formula & space group & functional & volume-normalised absorption cross-section of a small spherical particle in water over 400–700 nm [μm²/μm³] & volume-normalised absorption cross-section of a small spherical particle in water over 700–1350 nm [μm²/μm³] \\
\hline
Ga$_3$AuCa$_3$Ge$_2$ & P$\bar{6}$2m, no. 189 & r2SCAN & 13 & 3.0 \\
CaAgZn & C2/m & r2SCAN & 25 & 4.9 \\
CuSbAs$_2$ & I$\bar{4}$2d, no. 122 & r²SCAN+rVV10 & 12 & 5.1 \\
ordered YTe$_{0.2}$S$_{0.8}$ & C2/m, no. 12 & r2SCAN & 50 & 5.9 \\
Zn$_4$LaCa & Imm2, no. 44 & r2SCAN & 21 & 4.2 \\
ZnCaSr$_2$N & P4/mmm, no. 123 & r²SCAN+rVV10 & 18 & 16 \\
GaAu$_{11}$Sr & C2/m, no. 12 & r2SCAN & 25 & 3.4 \\
Ca2Ru2GeSi & P4mm & r2SCAN & 17 & 6.0 \\
Zn$_2$MgGd & Fm$\bar{3}$m, no. 225 & r2SCAN & 16 & 5.8 \\
Ir$_3$MnHf$_4$ & I4/mmm, no. 139 & r2SCAN & 12 & 6.2 \\
RhNi$_2$Mo & I$\bar{4}$m2, no. 119 & r2SCAN & 5.9 & 2.6 \\
ZnRh$_4$Zr$_5$ & P4/mmm, no. 123 & r2SCAN & 18 & 5.2 \\
Al$_2$Ga$_4$Sr$_3$ & P$\bar{6}$m2, no. 187 & r2SCAN & 16 & 5.4 \\
Ga$_3$Ag$_6$Ba$_2$ & P$\bar{6}$2m, no. 189 & r2SCAN & 24 & 5.6 \\
GaYLa$_2$C & P4/mmm, no. 123 & r2SCAN & 18 & 5.1 \\
Ni$_2$Sr$_2$AsP & P$\bar{6}$m2, no. 187 & r2SCAN & 32 & 5.7 \\
CuAg5 & Cm & r2SCAN & 36 & 0.69 \\
Cu4Au4Ga & I4/mmm & r2SCAN & 27 & 1.3 \\
CaCu2Ga2 & I4/mmm & r2SCAN & 31 & 4.3 \\
Eu2Sc2Ge2O & I4/mmm & r2SCAN & 17 & 5.6 \\
Ga$_3$Rh$_4$Si & I4/mmm, no. 139 & r2SCAN & 16 & 6.4 \\
Rh$_4$SrSb$_2$ & P4$_2$/mnm, no. 136 & r2SCAN & 18 & 4.1 \\
In$_2$Ta$_3$TiC$_2$ & P3m1, no. 156 & r2SCAN & 11 & 5.4 \\
TiZn16 & Cmcm & r2SCAN & 7.2 & 2.6 \\